Within a learned potential, CePd6Bi (P4/mmm, tetragonal) is found to have an energy difference E<sub>alt</sub> − E<sub>crystal</sub> for the most stable alternative structure found by a search (both relaxed solely with a machine-learning potential) of -7 meV atom⁻¹.
Within a learned potential, Sr<sub>3</sub>CrO<sub>5</sub> (P4/mmm) is found to have an energy difference E<sub>alt</sub> − E<sub>crystal</sub> for the most stable alternative structure found by a search (both relaxed solely with a machine-learning potential) of 31 meV atom⁻¹.
Within a learned potential, LaPt2Tl (P63/mmc) is found to have an energy difference E<sub>alt</sub> − E<sub>crystal</sub> for the most stable alternative structure found by a search (both relaxed solely with a machine-learning potential) of -50 meV atom⁻¹.
Ag<sub>3</sub>Au<sub>5</sub>Se<sub>4</sub> (P-1) was studied in a learned potential, where its energy difference E<sub>alt</sub> − E<sub>crystal</sub> for the most stable alternative structure found by a search (both relaxed solely with a machine-learning potential) equals -31 meV atom⁻¹.